First-principles data

1. rhombohedral SrNiCuSi in R3m, rhombohedral, (11-20) slab, 10.1-Å-thick slab: r2SCAN γ_surf 1.2 J/m2
2. tetragonal BaIrNiSi2 in I-4m2, tetragonal, Ag dopant on an Ir site (Ag_{Ir}), 1 of 5 replaced: HISS electronic DOS in a window of about ±0.4 eV centered on the Fermi energy 0.380 states/eV per atom
3. cubic Ta15Ru in Pm-3m, cubic, neutral Ta vacancy defect (v_{Ta}) (site 4 of 4), 32-atom cell, Ru-rich growth conditions: PET-OMAD-S (machine-learned potential) E_form 3.1 eV
4. tetragonal LaCdGa2Al4 in P4/mmm, tetragonal: HSE06 computed E_gap 0.0 eV
5. tetragonal K2HgGeSe4 in I-42m, tetragonal: HSE06 cell parameter a 8.122 Å, c-axis length 6.930 Å, D_calc 4.848 g/cm³, average nearest-neighbor distance 2.673 Å, shortest interatomic distance d_min 2.379 Å
6. trigonal Co7Cu3 in P3m1, trigonal: r2SCAN (remark: doubtful: it includes the strain energy of another functional's geometry) formation enthalpy 0.1 eV/atom
7. tetragonal BaGa2Ge2 in I4/mmm, tetragonal, (100) slab, 13.4-Å-thick slab: HSE12s (remark: doubtful) electronic DOS in a window of about ±0.2 eV centered on the Fermi energy 0.389 states/eV per atom
8. tetragonal NbGa in I41/amd, tetragonal, (001) slab, 9.8-Å-thick slab: LDA electronic DOS in a window of about ±0.2 eV centered on the Fermi energy 0.414 states/eV per atom
9. Mg4LaIr2 in P42/mnm: v2-sregTM computed E_gap 0.0 eV
10. Cr in Pm-3n, Al substituting for Cr (12-fold site), 1 in 32: LAK electronic DOS in a window of about ±0.4 eV centered on the Fermi energy 0.735 states/eV per atom
11. orthorhombic TaNb2W6Al3 in Immm, orthorhombic: PBEsol (remark: doubtful: the cell and its end members may not have kept one structure) mixing enthalpy with respect to Fm-3m TaW2Al and Fm-3m NbW2Al -1.038 meV/atom
12. tetragonal YAgIn5 in P4/mmm, tetragonal, Cu dopant on an Ag site (Cu_{Ag}), 1 of 4 replaced: PBEsol ΔE_sub 0.0 eV
13. Mg8LaSb6 in R-3, (10-11) surface, 13.3 Å film: r2SCAN average nearest-neighbor distance 2.895 Å, film thickness t from the outermost nuclear positions 12.06 Å, shortest interatomic distance d_min 2.809 Å
14. NbAu2 in P6/mmm, Cr substituting for Nb, 1 in 9: r2SCAN cell parameter a 4.662 Å, c-axis length 2.746 Å, average of the 14 shortest interatomic distances from the doping site 2.992 Å, relative change in mean atomic volume 0.122 %
15. SrCa2CuF8 in P-1: MS0 largest atomic spin magnetic moment 0.787 Bohr magnetons
16. cubic ZrRuRhGa in F-43m, cubic, (110) slab, 6.6-Å-thick slab: PBEsol electron work function 4.3 eV
17. Li2Cd2In2Te5Se in P1: PBEsol (remark: doubtful) average electronic part of the relative permittivity 7.852, long-wavelength refractive index n∞ averaged over polarisation directions 2.802
18. hexagonal Zr3NiCu2Al3 in P-62m, hexagonal: PBEsol stiffness matrix element C33 195.8 GPa, stiffness matrix element C44 110.8 GPa, Poisson's ratio (Voigt–Reuss–Hill average) 0.265, vL (polycrystal) 6.202 km s⁻¹, polycrystalline transverse sound velocity 3.508 km s⁻¹, Debye temperature from elastic constants 461.3 K
19. triclinic BaPdI4O12 in P1, triclinic, neutral O vacancy defect (v_{O}) (site 4 of 12), pure-element reservoirs, 36-atom supercell: SevenNet-l3i5+D3(BJ) (machine-learned potential) E_form 1.6 eV
20. trigonal AuAg in P-3m1, trigonal, (0001) slab, 9.5-Å-thick slab: HSE06 computed E_gap 0.0 eV
21. scheelite-type YVO4, Fe dopant on a vanadium site (Fe_{V}), 1 of 4 replaced: PBEsol+SOC total spin moment per cell 2.994 Bohr magnetons, largest atomic spin magnetic moment 2.103 Bohr magnetons, magnitude of the largest atomic orbital magnetic moment 0.034 Bohr magnetons
22. cubic Sc3InO in Pm-3m, cubic, neutral O vacancy defect (v_{O}), pure-element reservoirs, 35-atom supercell: PBEsol E_form 6.8 eV
23. tetragonal PdAu4Ag4 in I4/mmm, tetragonal, Li dopant on an Ag site (Li_{Ag}), 1 of 12 replaced: LDA (remark: doubtful: it includes the strain energy of another functional's geometry) ΔE_sub -1.0 eV
24. TiWRh3Co3 in P-4m2, neutral W-on-Co antisite (next to 2 Co, 6 Rh, 2 Ti and 2 W), 32-atom cell: HISS electronic DOS in a window of about ±0.4 eV centered on the Fermi energy 0.319 states/eV per atom